Calculated properties

Compound & Symmetry & System & Functional & Remark & Result \\
\hline
melt-quenched amorphous InGaZnO4 (quench rate 270 K/ps) & - & O atom (bonded to 2 In and 1 Zn; to 3 In and 1 Zn without the defect; 2.70 Å from the defect) at an O vacancy holding one H (charge -1; as H on metal; the missing O was bonded to 2 In, 1 Ga and 1 Zn; nearest metals Zn at 1.8 Å, In at 1.8 Å, Ga at 1.9 Å, In at 2.7 Å and Ga at 3.3 Å) & r2SCAN & not checked against measurements; a learned potential made the glass; it may ionize in a larger cell; metals trap two of the electrons, and in HSE06 such forms are almost never as stable as charge +1; includes a lasting rearrangement of the glass; without the cell's charged background, about 0.2 eV higher per unit of positive charge; with the core hole its sign may differ & O 1s BE shift (initial state only) vs. mean O BE of the defect-free film -0.67 eV; O 1s binding energy shift in the initial-state approximation, relative to the same atom without the defect -0.39 eV \\
Si(100)-(2×1), with one Br on each dimer atom & - & one impact of a neutral 50 eV Ar atom, incident at 75° from the normal, on a line that passes 1.68 Å from Br 2.1 Å above the top and 0.29 Å from Br 2.1 Å above the top, slab at 0 K, depths below the host's highest atom, negative above it & r2SCAN molecular dynamics & one trajectory, not a mean & projectile d_NN (t = 0.8 fs) 3.90 Å; projectile d_NN (t = 5 fs) 3.62 Å; projectile d_NN (t = 9.2 fs) 3.45 Å; projectile d_NN (t = 13.4 fs) 3.40 Å; projectile d_NN (t = 17.6 fs) 3.39 Å; projectile d_NN (t = 21.7 fs) 2.93 Å \\
one helium atom on suspended defect-free monolayer 1H-WS2 & - & - & HSE06-D3(BJ) on r2SCAN+rVV10 geometries & r2SCAN+rVV10 missed its lab check on the few such cases measured; partly strain, at r2SCAN+rVV10's lattice constant & E_TS − E_sheet − E_gas for permeation 5.97 eV; permeation barrier height E(TS) − E(physisorbed) 5.99 eV; barrier height from the potential well within the aperture to the top of the permeation energy profile 0.10 eV \\
cleavage of the Si–N bond of the silicon nitride cluster model SiF3-N(SiH3)2 by HF in aqueous solution & - & 3 additional explicit H₂O, etchant at 1 mol L⁻¹, associative reaction path & DLPNO-CCSD(T)/CBS//B3LYP-D4 plus ωB97M-V/SMD solvation & this method missed its lab check & reactant-complex free energy at 25 °C, referenced to the free reactants 35.8 kJ/mol; relative Gibbs free energy of TS1 (Si-F bond forming and 2 H transfers, 25 °C, separated reactants set to zero) 46.1 kJ/mol; free energy of intermediate 1 (adduct) at 25 °C with respect to the separated reactants 13.6 kJ/mol; ΔG of TS2 vs. separated reactants (H transfer, 25 °C) 32.8 kJ/mol; relative Gibbs energy of the adduct INT2 (25 °C, separated reactants as zero) 4.6 kJ/mol; G(TS3, Si-O forming) − G(separated reactants) at 25 °C 21.0 kJ/mol \\
amorphous In-Ga-Zn oxide (In:Ga:Zn = 10:1:1) & - & In atom (bonded to 5 O; 3.61 Å from the defect) at an O vacancy holding one H (charge +1; as H on metal; the missing O was bonded to 2 In, 1 Ga and 1 Zn; nearest metals In at 2.1 Å, Zn at 2.2 Å, In at 2.2 Å, Ga at 2.4 Å and In at 3.6 Å) & r2SCAN & such values missed their lab check, which had only other elements; a learned potential made the glass; the sign means little, as η is near 1 & C_Q(¹¹⁵In) -178 MHz; quadrupolar asymmetry parameter η_Q 0.98 \\
quartz (silicon(IV) oxide) & P3221 & Cu-on-Si substitution, charge -2, spin 1/2, about C2 symmetry, nucleus: Cu with 4 O at 1.87 to 1.93 Å, part of the defect and with the most spin & HSE06 & transition-metal guests' couplings missed their lab check; the orbital term is left out, and may be large & dipolar ⁶³Cu hyperfine coupling A_dip (A∥ = A_iso + 2A_dip) -286 MHz \\
the reaction OSiO* → SiO* + O* on Si-terminated MnP-type RhSi(011) (axes b < a < c) & - & - & rev-vdW-DF2 & - & stretched O-Si bond length in the TS geometry (bond breaking) 4.26 Å; ν‡ (magnitude of the imaginary frequency, fixed slab) 76 1/cm; net Bader charge of the adsorbate at the transition state -1.63 e; ZPVE correction to the forward barrier height -0.04 eV \\
the Si-terminated fluorite CoSi2(111) / 8.2 Cl atoms per nm² / Si-terminated fluorite CoSi2(111) junction & - & listed from the bottom up, close-packed rows parallel, the two leads aligned & LAK + Landauer transport & the same calculation in r2SCAN missed its lab check on sharp joins of pure metals; an idealized interface; a lower structure may exist & area-specific resistance 70.4 fΩ m²; mean reflection coefficient for electrons 98.3 %; Landauer conductance per unit area 0.01397 ×10¹⁵ S/m² \\